Simulation summary

crystal & space group & case & functional & remark & result \\
\hline
Ni1 Ru1 Si1 & P3m1 & ruthenium-site platinum (Pt$_\text{Ru}$) (next to 5 Ni, 3 Ru and 6 Si), 25% Pt & r2SCAN & - & a 4.025 Å; cell parameter along the c axis 5.161 Å; ⟨d⟩ from the doped site to its 14 NNs 2.696 Å; volume change per atom 2.334 % \\
double perovskite Sr$_2$AlTaO$_6$ & Fm-3m & - & GW (G0W0@HSE06) & - & calculated maximum gap around the Fermi energy 5.919 eV; calculated energy gap between occupied and unoccupied states 5.919 eV \\
Cl4 Cs2 I2 Te1 (101) surface & I4/mmm & 12.5 Å film & HSE06 & - & E$_{vac}$ − E$_{CBM}$ 3.47 eV \\
Ag1 Al4 Ca2 Ga3 & P-4m2 & - & HISS & - & electronic density of states near the Fermi level (within about 0.4 eV) 0.212 states/eV per atom \\
Al2 As3 B1 (010) surface & Imm2 & 17.1 Å film & LDA & doubtful: it includes the strain energy of another functional's geometry & surface energy σ 1.17 J/m^2 \\
LaGa3Al4O12 & Cm & - & r2SCAN & - & cell volume per atom 11.5 Å³ per atom \\
ordered Sn$_{1.5}$Si$_{1.5}$N$_4$ & Pm & - & MACE-MPA-0 (machine-learned potential) & - & polycrystalline shear modulus in the Voigt-Reuss-Hill approximation 52.02 GPa; Hill Young's modulus E$_H$ 138.6 GPa; highest Γ-point phonon frequency of the simulation cell 853.3 cm-1; formation energy referenced to the P63/m phases of Si$_3$N$_4$ and Sn$_3$N$_4$ 84.51 meV per atom; polycrystalline Poisson's ratio ν (Hill average) 0.332; calculated Vickers hardness (empirical relation) 7.855 GPa \\
Cu3 Ni1 (110) surface & P4/mmm & 3.5 Å film & r2SCAN+SOC & - & maximum site-projected spin moment 0.692 μ_B; maximum absolute local orbital moment 0.069 μ_B \\
PdAg2 & I4/mmm & - & LDA & - & electronic density of states near the Fermi level (within about 0.2 eV) 0.347 states/eV per atom; average electron speed at the Fermi level 9.046 10⁵ m/s \\
Ca1 La4 Te5 & I4/mmm & neutral lanthanum-on-tellurium antisite defect (La$_\text{Te}$) (next to 4 Ca and 2 La), 50-atom cell, from the pure elements & MS-PBEl & doubtful: it includes the strain energy of another functional's geometry & defect formation enthalpy ΔH$_f$ 6.04 eV \\
ScSbSe3 & P21/m & sheet, 2 layers & HSE06+D3 & - & cleaving energy 0.21 J/m^2 \\
B2 Nb2 Ti1 & P4/mbm & - & MACE-MPA-0 (machine-learned potential) & - & second-order elastic constant C$_{44}$ 184.1 GPa; polycrystalline Poisson's ratio ν (Hill average) 0.246; longitudinal wave velocity of the polycrystalline aggregate 8.160 km/s; polycrystalline shear wave velocity 4.736 km/s; Θ$_D$ (elastic) 677.8 K \\
Cd3 S2 Te1 & P6$_3$mc & - & r2SCAN+rVV10 & - & calculated electronic band gap 0.37 eV \\
MgCdZnTe3 & Imm2 & (010) surface, 4.5 Å film & mTASK & - & ionization potential 5.76 eV \\
Ca1 Ge1 La1 Sn1 & C2 & - & PBEsol & - & cell volume per atom 27.7 Å³ per atom \\
Co5 Ni1 Ru1 (11-20) surface & R3m & 5.0 Å film & PET-OMat-S (machine-learned potential) & - & surface energy σ 2.41 J/m^2 \\
WTiC2 & P31m & (10-10) surface, 5.9 Å film & r2SCAN & - & workfunction 5.11 eV \\
Bi2 O6 Sr1 & P-31m & bismuth-site cobalt (Co$_\text{Bi}$), 1 in 6 & PBEsol & - & calculated energy gap between occupied and unoccupied states 0.023 eV \\
Sb3AsTe3 & C2/m & neutral Te vacancy (site 1 of 3), 42-atom cell, from the pure elements & HSE06+D3(BJ) & doubtful: it includes the strain energy of another functional's geometry & defect formation enthalpy ΔH$_f$ 2.18 eV \\
Hf5Te8 & C2/m & - & r2SCAN & - & electronic density of states near the Fermi level (within about 0.4 eV) 0.452 states/eV per atom \\
Cu3 Ni1 Te4 & P-43m & tellurium-site phosphorus (P$_\text{Te}$), 1 in 16 & r2SCAN & - & a 5.742 Å; ⟨d⟩ from the doped site to its 4 NNs 2.196 Å; volume change per atom -1.611 % \\
Bi1 Ge1 Sb1 Te4 & C2/m & freestanding sheet, 1 layer & rev-vdW-DF2 & - & average electron effective mass 0.09 m₀ \\
SnGe4Si9 & R3m & neutral Ge-on-Si antisite (site 8 of 9), 42-atom cell & PBEsol & - & electronic density of states near the Fermi level (within about 0.4 eV) 0.100 states/eV per atom \\
Al1 O4 W1 (100) surface & Cmmm & 9.5 Å film & r2SCAN & - & workfunction 7.29 eV \\
Ga2 Sb1 Y1 & P4/mmm & neutral yttrium-on-antimony antisite defect (Y$_\text{Sb}$), 32-atom cell, from the pure elements & HSE06 & doubtful: it includes the strain energy of another functional's geometry & defect formation enthalpy ΔH$_f$ 0.63 eV \\
Ge4 S3 Sn1 Te2 (11-20) surface & R3m & 4.0 Å film & PBEsol & - & mean nearest-neighbour distance 2.514 Å; extent of the slab's atomic coordinates along the surface normal 2.285 Å; shortest nearest-neighbor distance 2.408 Å \\
La3YO6 & Cm & - & PBEsol & - & polycrystalline shear modulus in the Voigt-Reuss-Hill approximation 31.58 GPa; Hill Young's modulus E$_H$ 87.35 GPa; formation energy referenced to the P-3m1 phases of La$_2$O$_3$ and Y$_2$O$_3$ 17.16 meV per atom; polycrystalline Poisson's ratio ν (Hill average) 0.383; longitudinal wave velocity of the polycrystalline aggregate 5.053 km/s; polycrystalline shear wave velocity 2.199 km/s \\
C1 Cr2 Si2 Y2 (100) surface & C2/m & 12.8 Å film & r2SCAN+rVV10 & doubtful & electronic density of states near the Fermi level (within about 0.2 eV) 0.390 states/eV per atom; spin polarization near E$_F$ 23.39 %; maximum site-projected spin moment 3.090 μ_B \\
In3 Pd2 Sc3 & P-62m & indium-site aluminum (Al$_\text{In}$), 1 in 9 & PBEsol & - & electronic density of states near the Fermi level (within about 0.4 eV) 0.584 states/eV per atom \\
Al1 Hf3 N2 & P6$_3$/mmc & - & HSE06 & - & electronic density of states near the Fermi level (within about 0.4 eV) 0.273 states/eV per atom \\
Ni1 Si1 & Pmmn & silicon-site cobalt (Co$_\text{Si}$), 25% Co & r2SCAN & - & electronic density of states near the Fermi level (within about 0.4 eV) 0.733 states/eV per atom \\
Cu1 Ni4 Pt5 & P4/mmm & - & r2SCAN & - & E$_{form}$ -0.14 eV/atom \\